Simulation summary

| formula | space group | method | orbital magnetic moment of cobalt with spins along the b axis [μB] | mL(Co) with spins along the a direction [μB] |
|---|---|---|---|---|
| CoPd5Pt6 | Immm | r²SCAN+SOC | 0.086 | 0.053 |